Simulation summary

With transition-state theory on r²SCAN+rVV10, we obtain for the reaction C6H6N* + H* → aniline at a full inhibitor layer of aniline (bound by aniline + OH* → C6H6N* + H2O; 2.7 per nm²) on amorphous TiO2 with 4.1 OH per nm² (1.46 nm² cell) (remark: this method missed its lab check on layers' densities and losses; one patch of a glass that a learned potential made) a log10 of the desorption rate constant of the gaseous product in s⁻¹ at 250 °C of 5.7.

With transition-state theory on optB88-vdW//r²SCAN+rVV10, we obtain for the reaction Mo(CO)6 → Mo(CO)5* + CO on a-WO3 with 4.1 OH/nm² (W native oxide model) (10 Pa gas pressure, 1.46 nm² cell) (remark: not checked against measurements; one patch of a glass that a learned potential made) a log10 of the desorption rate constant of the gaseous product in s⁻¹ at 250 °C of 12.9.

With transition-state theory on r²SCAN+rVV10, we obtain for the reaction [C4H9O3P]H* + Ru(EtCp)2 → [C4H9O3P]Ru(EtCp)* + EtCpH (Ru(EtCp)2 = bis(ethylcyclopentadienyl)ruthenium) at a full inhibitor layer of butylphosphonic acid (bound by BuPO3H2 + OH* → PC4H10O3* + H2O; 5.4 per nm²), less one molecule per cell, on amorphous Al2O3 with 7.2×10¹⁴ OH/cm² (10 Pa gas pressure, 1.11 nm² cell) (remark: not checked against measurements; one patch of a glass that a learned potential made; the reference layer relaxed to a lower form; the slab has a lower form; with estimated vibrations) a log10 of the desorption rate constant of the gaseous product in s⁻¹ at 250 °C of 10.8 and a log10 of the reaction probability per impingement at T = 250 °C of -21.3.

With transition-state theory on r²SCAN+rVV10, we obtain for the reaction [CH3O3S]* + Ru(tmm)(CO)3 → [CH3O3S]Ru(tmm)(CO)2* + CO (Ru(tmm)(CO)3 = tricarbonyl(trimethylenemethane)ruthenium) at a full inhibitor layer of methanesulfonic acid (bound by MeSO3H → CH3SO3* + ½ H2; 5.4 per nm²), less one molecule per cell, on pristine Cu(111) (10 Pa gas pressure, 1.48 nm² cell) (remark: not checked against measurements; the reference layer relaxed to a lower form; with estimated vibrations) a log10 of the desorption rate constant of the gaseous product in s⁻¹ at 250 °C of 11.1 and a log10 of the reaction probability per impingement at T = 250 °C of -16.3.

Calculations on the reaction O-H* + HfCpCl3 → O-Hf(C5H5)Cl2* + HCl (HfCpCl3 = trichloro(cyclopentadienyl)hafnium) at a full inhibitor layer of bis(dimethylamino)dimethylsilane (bound by SiMe2(NMe2)2 + H* → SiC4H12N* + C2H7N; 2.1 per nm²), less one molecule per cell, on amorphous SiO2 with 4.1×10¹⁴ OH/cm² (10 Pa gas pressure, 1.45 nm² cell) with transition-state theory on r²SCAN+rVV10 (remark: not checked against measurements; one patch of a glass that a learned potential made; the reference layer relaxed to a lower form; the slab has a lower form; with estimated vibrations) yield a log10 of the desorption rate constant of the gaseous product in s⁻¹ at 250 °C of 12.4 and a log10 of the reaction probability per impingement at T = 250 °C of -5.3.

Calculations on the reaction C3H9OSi* + H2O → C3H10OSi + OH* at a full inhibitor layer of hexamethyldisilazane (bound by SiMe3(NHSiMe3) + H* → SiC3H9* + SiC3H11N; 2.5 per nm²) on amorphous HfO2 with 6.7×10¹⁴ OH/cm² (10 Pa gas pressure, 1.19 nm² cell) with transition-state theory on r²SCAN+rVV10 (remark: this method missed its lab check on layers' densities and losses; one patch of a glass that a learned potential made) yield a log10 of the desorption rate constant of the gaseous product in s⁻¹ at 250 °C of 11.9 and a log10 of the reaction probability per impingement at T = 250 °C of -4.7.

With transition-state theory on optB88-vdW//r²SCAN+rVV10, we obtain for the reaction N-H* + Ru(EtCp)2 → N-Ru(EtCp)* + EtCpH (Ru(EtCp)2 = bis(ethylcyclopentadienyl)ruthenium) on a-Si3N4 surface bearing 4.3 NH2 groups and 4.3 NH groups per nm² (10 Pa gas pressure, 1.16 nm² cell) (remark: not checked against measurements; its edge-sharing tetrahedra may be unusually reactive; one patch of a glass that a learned potential made; the slab has a lower form) a log10 of the desorption rate constant of the gaseous product in s⁻¹ at 250 °C of 12.5.

With transition-state theory on optB88-vdW//r²SCAN+rVV10, we obtain for the reaction [C5H7O2]* + Ru(tmm)(CO)3 → [C5H7O2]Ru(tmm)(CO)2* + CO (Ru(tmm)(CO)3 = tricarbonyl(trimethylenemethane)ruthenium) at a full inhibitor layer of acetylacetone (enol) (bound by Hacac → C5H7O2* + ½ H2; 2.4 per nm²) on pristine Pt(111) (10 Pa gas pressure, 1.67 nm² cell) (remark: not checked against measurements; with estimated vibrations) a log10 of the desorption rate constant of the gaseous product in s⁻¹ at 250 °C of 12.9.

With transition-state theory on optB88-vdW//r²SCAN+rVV10, we obtain for the reaction Ge-H* + SiH4 → Ge-SiH3* + H2 on Ge(100)-(2×1):H with one H per dimer atom (10 Pa gas pressure, 1.28 nm² cell) (remark: not checked against measurements; other bonds change too) a log10 of the desorption rate constant of the gaseous product in s⁻¹ at 250 °C of 12.0.

Calculations on the reaction Si-H* + SiMe3(NMe2) → Si-SiMe3* + HNMe2 (SiMe3(NMe2) = (dimethylamino)trimethylsilane) on hydrogen-terminated silicon (110) surface with one H atom on each topmost Si (10 Pa gas pressure, 1.25 nm² cell) with transition-state theory on optB88-vdW//r²SCAN+rVV10 (remark: not checked against measurements) yield a log10 of the desorption rate constant of the gaseous product in s⁻¹ at 250 °C of 12.2.

With transition-state theory on r²SCAN+rVV10, we obtain for the reaction C4H12NOSi* + H* → C4H13NOSi at a full inhibitor layer of bis(dimethylamino)dimethylsilane (bound by SiMe2(NMe2)2 + H* → SiC4H12N* + C2H7N; 2.3 per nm²) on monoclinic ZrO2(-111), hydroxylated (4.5 bridging OH per nm²) (in-plane cell area 1.33 nm²) (remark: this method missed its lab check on layers' densities and losses) a log10 of the desorption rate constant of the gaseous product in s⁻¹ at 250 °C of 4.2.

With transition-state theory on r²SCAN+rVV10, we obtain for the reaction C5H7O2* + H2 → Hacac + H* at a full inhibitor layer of acetylacetone (enol) (bound by Hacac → C5H7O2* + ½ H2; 2.7 per nm²) on pristine W(110) (10 Pa gas pressure, 1.48 nm² cell) (remark: this method missed its lab check on layers' densities and losses) a log10 of the desorption rate constant of the gaseous product in s⁻¹ at 250 °C of -3.9 and a log10 of the reaction probability per impingement at T = 250 °C of -18.3.

With transition-state theory on r²SCAN+rVV10, we obtain for the reaction C5H13O3Si* + H2O → C5H14O3Si + OH* at a full inhibitor layer of trimethoxy(propyl)silane (bound by Si(nPr)(OMe)3 + H* → SiC5H13O2* + CH4O; 1.6 per nm²) on amorphous Ta2O5 with 4.7×10¹⁴ OH/cm² (10 Pa gas pressure, 1.27 nm² cell) (remark: this method missed its lab check on layers' densities and losses; one patch of a glass that a learned potential made; the slab has a lower form) a log10 of the desorption rate constant of the gaseous product in s⁻¹ at 250 °C of 6.5 and a log10 of the reaction probability per impingement at T = 250 °C of -9.4.

Calculations on the reaction N-H* + HfI4 → N-HfI3* + HI on AlN(0001) with 3/4 ML NH2 and 1/4 ML NH3 on the top-layer Al atoms (10 Pa gas pressure, 1.00 nm² cell) with transition-state theory on HSE06-D3(BJ)//r²SCAN+rVV10 (remark: not checked against measurements; the adsorbed by-product has given its proton to another atom; the polar slab has an unscreened field) yield a log10 of the desorption rate constant of the gaseous product in s⁻¹ at 250 °C of 11.9.

Calculations on the reaction C6H11O* + H* → C6H12O at a full inhibitor layer of 3-hexyne (bound by hexyne + H* → C6H11*; 2.7 per nm²) on amorphous MoO3 with 4.1 OH/nm² (model of the native oxide on Mo) (in-plane cell area 1.46 nm²) with transition-state theory on r²SCAN+rVV10 (remark: this method missed its lab check on layers' densities and losses; one patch of a glass that a learned potential made; the reference surface relaxed to a lower form) yield a log10 of the desorption rate constant of the gaseous product in s⁻¹ at 250 °C of 2.0.